Calculated properties

1. CuCdCa<sub>4</sub>O<sub>6</sub> (C2/m): WC (remark: doubtful: the cell and its end members may not have kept one structure) energy relative to the composition-weighted average of Ca<sub>2</sub>CuO<sub>3</sub> and Ca<sub>2</sub>CdO<sub>3</sub> in their Immm forms 20.07 meV/atom